First-principles data

amorphous Si3N4 with 4.3 NH2 and 4.3 NH per nm², MoCl5 adsorbed on a full inhibitor layer of 1,2,4-triazole (bound by triazole + NH2* → C2H2N3* + NH3; 3.4 per nm²), 1.16 nm² cell / optB88-vdW//r²SCAN+rVV10 (remark: not checked against measurements; one patch of a glass that a learned potential made; the slab has a lower form) / adsorption energy for molecular (undissociated) adsorption, negative if favorable -1.57 eV
OH-terminated amorphous SiO2 (4.1 OH nm⁻²), surface O atom (bonded to Si; accepting an H bond from N, accepting an H bond from O; 0.4 Å below the adsorbate-free surface's top heavy atom) beside reacted HNEtMe (turned into C3H10N (with H from the slab, with no bond to the surface)), adsorption density 0.69 nm⁻² / r²SCAN on r²SCAN+rVV10 geometries (remark: one small patch, and a learned potential made the glass; the surface is metastable, as it has a lower form; other products may be lower) / atoms-in-molecules (AIM) charge on O in the ground state -1.52 e / Bader atomic charge q(O) in the core-hole final state, hole charge counted -0.84 e